Simulation summary

ZnI2 adsorbed on the Cu(111) surface | rev-vdW-DF2 (remark: an adsorbate has partly split; close to its periodic image, so may depend on the cell's size; some starts fell apart, so it may be short-lived) | shortest interfacial Zn–Cu bond, adsorbate Zn to surface Cu 2.45 Å | shortest interfacial I–Cu bond, adsorbate I to surface Cu 2.70 Å | length of the longest Zn-I bond within the adsorbed species 3.12 Å